Computed values

| Compound | Symmetry | Case | Functional | Result |
|---|---|---|---|---|
| HfLa2CaO6 | P2_1/c | sodium replacing calcium (Na_Ca), substituted fraction x = 1/4 | GGA-PBEsol | total spin moment per cell 0.967 μ_B; maximum atom-resolved spin moment 0.064 μ_B |
| Al6N4AsP | Cm | - | GGA-PBEsol | conduction-band effective mass 0.36 m_0 |
| ZnAuPdMg | - | film with its surfaces parallel to the (110) planes, around 13 Å in thickness | GGA-PBEsol | work function 4.4 eV |
| Ti3TaMo8 | Immm | W substituting for Mo (next to 4 Mo, 1 Ta and 3 Ti), 1 in 24 | PET-OMat-S (machine-learned potential) | substitution energy 0.1 eV |
| Sn3GaIn2Ag2 | C222 | - | GGA-PBEsol | average volume per atom 22 Å^3/atom |
| Y3O4Br | Cmcm | - | RS-DDH | calculated largest energy gap near the Fermi level 6.659 eV; calculated energy separation between the highest filled and lowest empty states 6.659 eV |
| MgPbSnS3 | P3m1 | neutral Mg vacancy, 24-atom cell, from the pure elements | GGA-PBEsol | E_f 2.5 eV |
| AuInTe2 | - | neutral Te-on-In antisite in a sheet, 32-atom cell, from the pure elements | r2SCAN meta-GGA | E_f 2.5 eV |